DFT results

Q: What does HISS give for an O vacancy near the a-Al₂O₃/ZnO(112̄0) interface (2.4 Å from the interface 2 plane, in ZnO, coordinated to 4 Zn) (remark: one site in one model; shallow levels aren't counted)?
A: The stable charge state at the VBM of ZnO is 2 e and the q(E_F = E_CBM), ZnO is 0.00 e.